Simulation summary

formula; symmetry; case; method; remark; result
Si at the coincidence interface of Ir(111) with two sheets of graphene; -; one solute atom per 0.83 nm², matched at 13:16 surface cells, rotated by 13.9°, graphene strained by -0.5% and -0.5%; rev-vdW-DF2; "the same calculation in r2SCAN missed its lab check; an idealized interface, with no sites tried inside the graphene"; Rice-Wang change in work of separation per solute atom, solute on the Ir fracture surface (negative if embrittling) -0.22 eV
the gas-phase dissociation VCl3(NCO) → VCl2(NCO) + Cl; -; -; PBE0-D3(BJ)//ωB97X-D3(BJ); not checked against measurements; BDE(0 K) 3.08 eV
NH₂ on EtCp-precovered Ru(0001) (1.3 EtCp/nm²); -; supercell area of 1.59 nm²; rev-vdW-DF2; -; "minimum adsorbate–surface N–Ru distance 2.11 Å; d_N–H of the adsorbed species 1.02 Å"
a-In₂O₃; -; "O atom (neighbours In at 2.04 Å (which has 6 O), In at 2.05 Å (5 O), In at 2.09 Å (5 O); 2.89 Å from the defect) at an O vacancy holding one H (charge +1; as H on metal; the missing O was bonded to 4 In; nearest metals In at 1.8 Å, In at 2.6 Å, In at 2.6 Å, In at 3.6 Å and In at 3.6 Å)"; r2SCAN ΔSCF; "not checked against measurements; a learned potential made the glass; includes a lasting rearrangement of the glass; without the cell's charged background, about 0.2 eV higher per unit of positive charge"; O 1s BE shift vs. mean O BE of the defect-free film -0.39 eV
alpha-molybdenum disilicide; -; point defect Al_Si; PBEsol; not checked against measurements; "lowest eigenvalue of the elastic dipole tensor (positive for lattice expansion) 0.7 eV; P_2, elastic dipole tensor eigenvalue with P_1 ≤ P_2 ≤ P_3 (positive for expansion) 0.7 eV; elastic dipole tensor, max. principal value (> 0 for expansion) 7.3 eV"
β-Si3N4; P63/m; interstitial O, net spin 1 μB at charge -1 and 0 μB at charge -2; r2SCAN; "one charge is never the lowest (negative U); the carrier changes its orbital on the way; one vibration describes it poorly; such barriers missed their lab check, and real ones can be far lower"; classical activation energy for electron capture at charge -1, from the CC diagram 0.67 eV
nickel monosilicide (NiSi); Pnma; anti-site disordering, chemical long-range order 0.50 on a scale from 0 for random to 1 for ordered; PBEsol; "the lattice partly rebuilt itself on relaxing; a cell changed shape, which a film might not allow"; "Fermi-level DOS per atom 0.36 states/(eV atom); per-atom energy increase over the pristine crystal 0.196 eV/atom"
amorphous phase of InGaZnO₄ (3 K/ps quench); -; O atom (bonded to 1 In, 1 Ga and 1 Zn at 1.88 to 2.20 Å), quenched structure 2, no defects; HSE06 on r2SCAN geometries; "such values missed their lab check; a learned potential made the glass"; NQCC C_Q for ¹⁷O 4.20 MHz
HCHO adsorbed on the Si-terminated Mo₅Si₃(110) surface; -; -; detailed balance with unit sticking on r2SCAN+rVV10//rev-vdW-DF2; the same calculation in rev-vdW-DF2 missed its lab check on binding energies; "log10 of the thermal desorption rate constant k_des in s⁻¹ at 200 °C -3.7; log10 of the thermal desorption rate constant k_des in s⁻¹ at 300 °C 0.0; log10 of the thermal desorption rate constant k_des in s⁻¹ at 400 °C 2.6"
O vacancy near the interface of SiO₂ on Si₀.₇₅Ge₀.₂₅(001) strained to Si; -; SiO₂ (amorphous), 0.7 Å in from interface 2, site with silicon coordination 2, μ_e at the Si₀.₇₅Ge₀.₂₅ valence band top, energy referred to O₂ molecules; HISS; "one site in one model; not checked against measurements"; "ΔE_f, charge state +2 7.73 eV; ΔE_f, charge state +1 7.54 eV; ΔE_f, charge state 0 6.03 eV"
MoOI(ads) → MoI(ads) + O(ads) on the Mo(321) surface; -; -; harmonic transition-state theory on r2SCAN+rVV10//rev-vdW-DF2; the same calculation in rev-vdW-DF2 missed its lab check on barriers; "200 °C forward rate constant, log10(k/s⁻¹) 5.4; 300 °C forward rate constant, log10(k/s⁻¹) 6.7; 400 °C forward rate constant, log10(k/s⁻¹) 7.6; common logarithm of the rate constant of the back reaction in s⁻¹ per site, at 300 °C and unit coverages 7.4"
WCl₄(AsH₃) + O channel of gas-phase WOCl₄(AsH₃) dissociation; -; -; ωB97M-V//ωB97X-D3(BJ); not checked against measurements; BDE(0 K) 5.52 eV
amorphous HfO2 with 6.7 OH per nm²; -; reaction O-H* + PH3 → O-PH2* + H2, 1.19 nm² cell; r2SCAN+rVV10; "not checked against measurements; one patch of a glass that a learned potential made"; "reaction energy with the products still adsorbed, referenced to the separated reactants -0.05 eV; ΔE_rxn (separated reactants → separated products) 0.04 eV; gaseous product desorption energy 0.09 eV"
adsorbed CCHC on Ir(211); -; -; rev-vdW-DF2; -; "minimum adsorbate–surface C–Ir distance 1.90 Å; maximum C-C bond length within the adsorbate 1.45 Å; d_C–H of the adsorbed species 1.09 Å"
amorphous InGaZnO_x (In/Ga/Zn molar ratio 1/1/4); -; random O atom, in the absence of defects; r2SCAN with half a core hole; "such values missed their lab check; a learned potential made the glass"; "1σ width of the distribution of O K-edge spectral centroids over 32 absorbing sites 0.36 eV; average centre of mass of the K-edge X-ray absorption spectra of the 6 oxygen atoms bound to 1 Ga and 2 Zn, taken between 528 and 548 eV with 1 eV broadening on an energy axis calibrated to the measured ZnO peak 538.90 eV; average centre of mass of the K-edge X-ray absorption spectra of the 4 oxygen atoms bound to 1 Ga and 3 Zn, taken between 528 and 548 eV with 1 eV broadening on an energy axis calibrated to the measured ZnO peak 539.16 eV; O K-edge XAS centroid (528–548 eV, 1 eV broadening, calibrated to the measured ZnO peak, averaged over the 4 O sites bonded to 1 In, 1 Ga and 1 Zn) 538.76 eV; average centre of mass of the K-edge X-ray absorption spectra of the 4 oxygen atoms bound to 1 In and 3 Zn, taken between 528 and 548 eV with 1 eV broadening on an energy axis calibrated to the measured ZnO peak 538.80 eV; site-averaged O K-edge XANES centroid for O coordinated by 4 Zn (4 sites, range 528–548 eV, broadening 1 eV, aligned to the experimental ZnO peak) 538.97 eV"
H atom transfer from adsorbed COH to the Si-terminated C54-TiSi₂(111) surface, leaving CO*; -; -; harmonic transition-state theory on optB88-vdW//rev-vdW-DF2; the same calculation in rev-vdW-DF2 missed its lab check on barriers; "200 °C forward rate constant, log10(k/s⁻¹) 8.1; 300 °C forward rate constant, log10(k/s⁻¹) 8.9; 400 °C forward rate constant, log10(k/s⁻¹) 9.5; common logarithm of the rate constant of the back reaction in s⁻¹ per site, at 300 °C and unit coverages -2.4"
a-Ga-Zn-O (cation ratio Ga:Zn = 1:5); -; "Zn atom (bonded to 4 O; 2.42 Å from the defect) at interstitial H (charge -1; as a hydroxyl; nearest metals Zn at 2.4 Å, Zn at 2.4 Å, Zn at 2.4 Å, Ga at 2.9 Å and Zn at 2.9 Å)"; r2SCAN; "such values missed their lab check; a learned potential made the glass; metals trap two of the electrons, and in HSE06 such forms are almost never as stable as charge +1; the sign means little, as η is near 1"; "⁶⁷Zn quadrupole coupling constant (C_Q) -17.0 MHz; asymmetry η_Q of the quadrupole coupling tensor 0.97"
zinc blende Al0.75Sc0.25N with Si on 6.25% of the cation sites and compensating vacancies on 2.08% of the cation sites; -; stress-free, one quasi-random Al32Sc12Si3N48 cell; r2SCAN+rVV10; -; V per cation 22.49 Å3
HfZrO4; Pc; vacancy of O, polar orthorhombic phase, Hf and Zr in alternate (001) planes, charge +1, spin 1/2, on the O site with 1 Hf and 2 Zr at a mean 2.11 Å, about C1 symmetry, nucleus: Hf with 7 O at 2.04 to 2.27 Å, 6.48 Å from the atom with the most spin; r2SCAN on HSE06 geometries; -; ∫(ρ↑ − ρ↓) dV over the atom's Voronoi cell 0.004 electrons
Bi-doped polar orthorhombic Hf₀.₅Zr₀.₅O₂ (Pca2₁) with Bi on 18.8% of cation sites and charge-compensating vacancies on 4.69% of O sites; -; relaxed lattice parameters and positions (zero stress), one Hf₁₃Zr₁₃Bi₆O₆₁ SQS, no configurational averaging; HSE06; "not checked against measurements; uncertain, as one strain is very soft"; "Hill-averaged bulk modulus 176 GPa; polycrystalline shear modulus in the Hill approximation 74 GPa"
amorphous In-Ga-Zn oxide (In:Ga:Zn = 3:1:1); -; "O atom (bonded to 3 In and 1 Zn; 3.16 Å from the defect) at an O vacancy (charge +2; the missing O was bonded to 2 In and 1 Zn; nearest metals In at 2.6 Å, In at 2.6 Å, Zn at 2.9 Å, Ga at 3.1 Å and In at 3.5 Å)"; LAK on r2SCAN geometries; "such values missed their lab check; a learned potential made the glass; includes a lasting rearrangement of the glass"; NQCC C_Q for ¹⁷O 1.33 MHz
noncrystalline SiO₂ surface with 4.1 OH per 100 Å²; -; etch step (*O)3SiCl + HCl(g) + H2O(g) → (*O)2SiCl2 + *OH + H2O(g) (HCl breaking the Si-O back bond, with H2O as the proton's relay), reaction site: Si, initial bonds to O: 1.60, 1.62 and 1.64 Å, to Cl: 2.04 Å, bond broken: 1.64 Å, cell area: 1.45 nm²; r2SCAN+rVV10; "one patch of a glass that a learned potential made; one site of one small amorphous model; the reference surface relaxed to a lower form; the surface is metastable, as it has a lower form"; "ΔE_ZPE, adsorbed reactant to TS 0.01 eV; zero-point energy difference, transition state minus isolated reactants 0.15 eV; ZPVE correction to ΔE_coads of the two molecules in the pre-reaction state 0.14 eV; zero-point energy correction to the reaction energy from separated reactants to separated products 0.09 eV"
complex of one oxygen vacancy and added NH near the boundary between an amorphous SiO₂ film and the underlying amorphous InGaZnO₄ (atomistic model 2); -; z = 1.7 Å into amorphous SiO₂, with z = 0 at interface 1; HISS; "one site in one model; a metastable level in HSE06; the same calculation in HSE06 missed its lab check"; "thermodynamic charge-state transition energy (+2/+1) measured from the valence band top of amorphous InGaZnO₄ 1.29 eV; thermodynamic charge-state transition energy (+1/0) measured from the valence band top of amorphous InGaZnO₄ 0.92 eV"
gaseous Fe(CO)4; -; name: tetracarbonyliron; ωB97M-V//ωB97X-D3(BJ); -; "Fe 3d AO contribution to the excess-electron MO (optimized anion) 51 %; C 2p AO contribution to the excess-electron MO (optimized anion) 26 %; O 2p AO contribution to the excess-electron MO (optimized anion) 17 %; rms radius of the anion orbital holding the extra electron after geometry relaxation 1.6 Å"